Calculated properties

Within r²SCAN, CaMg3Pd2 [P6/mmm] is found to have an interband part of Im ε(ω) at a photon energy of 0.5 eV of 51, an interband part of Im ε(ω) at a photon energy of 0.75 eV of 60, an interband part of Im ε(ω) at a photon energy of 1 eV of 35, an interband part of Im ε(ω) at a photon energy of 1.25 eV of 24, an interband part of Im ε(ω) at a photon energy of 1.5 eV of 13 and an interband part of Im ε(ω) at a photon energy of 2 eV of 5.8. Zr3Mn2Ag [P4/mmm, no. 123] was studied in r²SCAN, where its interband part of Im ε(ω) at a photon energy of 3 eV equals 11 and its interband part of Im ε(ω) at a photon energy of 5 eV equals 6.6. Within r²SCAN, CaScPd2Al4 [Amm2] is found to have an interband part of Im ε(ω) at a photon energy of 3 eV of 11 and an interband part of Im ε(ω) at a photon energy of 5 eV of 6.9. Within r²SCAN, ErNiSn [Pnma, no. 62] is found to have an interband part of Im ε(ω) at a photon energy of 3 eV of 12 and an interband part of Im ε(ω) at a photon energy of 5 eV of 8.9.